First-principles data

Within ωB97M-V/SMD//B3LYP-D4, the second intermediate in the aqueous cleavage of the Si-Si bond of Si(OH)3-Si(SiH3)2GeH3 (a cluster model of SiGe) by HF2⁻ (3 further explicit waters, etchant at 1 mol/L, associative path; at this point: with the bond broken and a new group on the center) is found to have an intrinsic atomic orbital partial charge on the central silicon atom of 1.99 e, an intrinsic atomic orbital (IAO) charge of the departing silicon of -0.51 e and a WBI(Si–F, new bond) of 0.62.
the third intermediate in the aqueous cleavage of the Si-Si bond of SiH2-Si on an edge of a ten-atom cage cut from silicon and capped with H, as on a (100) face (a cluster model of silicon) by NH2O⁻ (3 further explicit waters, etchant at 1 mol/L, associative path; at this point: with the bond broken and a new group on the center) was studied in ωB97M-V/SMD//B3LYP-D4, where its intrinsic atomic orbital partial charge on the central silicon atom equals 0.84 e and its intrinsic atomic orbital (IAO) charge of the departing silicon equals -0.41 e.